| Crystal | System | Method | Remark | Result |
|---|---|---|---|---|
| a free-standing (101) film of 8 cation layers cut from polar orthorhombic (Pca21) ZrO2 | polar axis c, 1×2 cell, with 1 × (F⁻ added on the positive face and O replaced by F on the negative face) per 74 Å² cell | r2SCAN+rVV10 | not checked against measurements; the k-mesh can miss a band edge | electron affinity of the P+ face measured from the bulk E_C 3.01 eV; depth of the bulk conduction band minimum below the vacuum level of the negative polar face 3.12 eV |
| t-HfO2 (110) slab in vacuum (P42/nmc, 6 cation layers) | indexed on a 3.6 × 3.6 × 5.2 Å cell, with 2 H2O taken up on each face per 26 Å² cell | r2SCAN+rVV10 | not checked against measurements; it may have no barrier to the lower form; sensitive to the arrangement of H; only metastable; the k-mesh can miss a band edge | electron affinity from the bulk CBM, averaged over both surfaces 0.78 eV |
| freestanding (010)-oriented Hf0.5Zr0.5O2 thin film 6 cation layers thick, cut from the ferroelectric orthorhombic Pca2_1 phase | polar axis c, Hf and Zr in alternate planes, with 2 × (O replaced by 2 F) on each face per 27 Å² cell | HSE06 on r2SCAN+rVV10 geometries | not checked against measurements; it may have no barrier to the lower form; only metastable; the k-mesh can miss a band edge | electron affinity from the bulk CBM, averaged over both surfaces 2.82 eV |